Computed values

At the DFT-r2SCAN level, Ga1 Pd2 Sb1 Ti2 (Ama2, No. 40) (at 5 GPa) shows a hole mass (harmonic mean over directions) of 0.932 m_e.
According to DFT-r2SCAN, C4 Hf1 Si1 Zr2 (P3m1, No. 156) (at 10 GPa) (remark: doubtful) has a hole mass (harmonic mean over directions) of 1.134 m_e.
According to DFT-PBEsol, Li1 N1 O3 (R-3c, No. 167) (+0.5% uniaxial strain along [1-100]) (remark: doubtful) has a hole mass (harmonic mean over directions) of 3.510 m_e.
According to DFT (LDA), N1 O2 (P-1, No. 2) (remark: doubtful) has a hole mass (harmonic mean over directions) of 1.195 m_e.
According to DFT-PBEsol, ordered Mg0.2Zn0.8Se0.4Te0.6 (R3m, No. 160) (+2% uniaxial strain along [11-20], other dimensions held) has a hole mass (harmonic mean over directions) of 0.224 m_e, an energy relative to the unstrained cell of 2.450 meV/atom and a uniaxial stress, positive in tension of 1.579 GPa.
At the r²SCAN+D3(BJ) level, C18H12As4 (P-1, No. 2) (remark: doubtful: the cells may differ in a second way, such as a distortion that only some of them made, so their differences needn't come from the stated change) shows a hole mass (harmonic mean over directions) of 0.781 m_e.
At the optB88-vdW level, high-temperature La2WO6 shows a hole mass (harmonic mean over directions) of 3.462 m_e.
According to DFT (LDA), C1 I1 N1 (R3m, No. 160) (at 2 GPa) has a hole mass (harmonic mean over directions) of 2.051 m_e.
According to DFT-r2SCAN, C7H5Br2NO2 (P-1, No. 2) has a hole mass (harmonic mean over directions) of 2.790 m_e.
According to MGGAC, La1 O1 Sc1 Se2 (P4/nmm, No. 129) (on the lattice of LaInOSe2) has a hole mass (harmonic mean over directions) of 0.709 m_e.
At the DFT-r2SCAN level, C6H8As2 (P21/c, No. 14) (at 2 GPa) shows a hole mass (harmonic mean over directions) of 0.369 m_e.
According to DFT-PBEsol, Au2 Se3 Si1 (Cc, No. 9) has a hole mass (harmonic mean over directions) of 0.573 m_e, a shear modulus (Hill average) of 17.01 GPa, a Young's modulus (Hill average) of 42.88 GPa, a Poisson's ratio (Hill average) of 0.260 and a longitudinal speed of sound in a polycrystal of 2.573 km/s.
At the LAK level, BaCuPTe4 (I-4) shows a hole mass (harmonic mean over directions) of 0.363 m_e.
At the r²SCAN+D3(BJ)-ATM level, C1 O2 (Pbcn, No. 60) (at 6 GPa) (remark: doubtful) shows a hole mass (harmonic mean over directions) of 2.063 m_e.
According to DFT-PBEsol, Li1 N2 Nb1 (R-3m, No. 166) (remark: doubtful) has a hole mass (harmonic mean over directions) of 0.319 m_e.
At the r²SCAN+D3(BJ)-ATM level, NaLi2AgI4 (Aem2) shows a hole mass (harmonic mean over directions) of 1.149 m_e and an energy relative to the I-42m order of -1.522 meV/atom.
At the MS1 level, Ni1 O6 Se1 Sr1 (P312, No. 149) shows a hole mass (harmonic mean over directions) of 3.237 m_e.
At the DFT-PBEsol level, alpha-NbO2 (I41/a, No. 88) shows a hole mass (harmonic mean over directions) of 2.050 m_e.
According to DFT-PBEsol, Cl4 Na2 Sn1 (Cmmm, No. 65) (on the lattice of Na2SnBr4) has a hole mass (harmonic mean over directions) of 2.555 m_e, a shear modulus (Hill average) of 5.38 GPa, a Young's modulus (Hill average) of 13.06 GPa, a Poisson's ratio (Hill average) of 0.213 and a longitudinal speed of sound in a polycrystal of 2.489 km/s.
At the DFT-HSE06 level, Ga2 Mg3 O6 (R3m, No. 160) (on the lattice of Mg3In2O6) (remark: doubtful) shows a hole mass (harmonic mean over directions) of 2.775 m_e.
At the BLYP level, Ge1 Mg6 O8 (Fm-3m, No. 225) (+1.6% biaxial strain in the (001) plane) (remark: doubtful) shows a hole mass (harmonic mean over directions) of 1.311 m_e.
According to DFT (LDA), C2H6N10O2 (P-1, No. 2) (remark: doubtful) has a hole mass (harmonic mean over directions) of 5.670 m_e.
At the DFT-r2SCAN level, Al1 Ca3 F1 O4 (I4/mcm, No. 140) shows a hole mass (harmonic mean over directions) of 1.836 m_e.
At the GAM level, chalcopyrite ZnGeP2 (I-42d, No. 122) shows a hole mass (harmonic mean over directions) of 0.265 m_e. As measured, ZnGeP2 (I-42d) has a hole mass of 0.5 m_e (chalcopyrite).
At the r²SCAN+SOC level, Au1 I4 Li3 (Amm2, No. 38) shows a hole mass (harmonic mean over directions) of 0.740 m_e.
According to DFT-r2SCAN, H3 Se2 (P1, No. 1) (at 3 GPa) has a hole mass (harmonic mean over directions) of 0.925 m_e.
At the r²SCAN-L level, ordered In0.2Al0.8P0.8Sb0.2 (R3m, No. 160) shows a hole mass (harmonic mean over directions) of 0.306 m_e.
According to DFT-PBEsol, Ag1 F1 Ra1 S1 (P4/nmm, No. 129) (+3% uniaxial strain along [001]) has a hole mass (harmonic mean over directions) of 0.656 m_e, an energy relative to the unstrained cell of 2.455 meV/atom and a uniaxial stress, positive in tension of 1.345 GPa.
According to vdW-DF-cx, I2 K1 Tl1 (R-3m, No. 166) (at 2 GPa) has a hole mass (harmonic mean over directions) of 0.720 m_e.
At the DFT-PBEsol level, As1 B6 P5 (Cm, No. 8) (+1.12% shear strain between [001] and [010]) shows a hole mass (harmonic mean over directions) of 0.273 m_e, an energy relative to the unstrained cell of 0.762 meV/atom and a shear stress of 1.812 GPa.
At the SCAN level, As1 Ba1 O6 Sb1 (P312, No. 149) (remark: doubtful) shows a hole mass (harmonic mean over directions) of 3.076 m_e.
At the PBEsol+D3 level, Hg2 Mg1 Te6 Zn3 (Pmm2, No. 25) (at 1 GPa) shows a hole mass (harmonic mean over directions) of 0.176 m_e.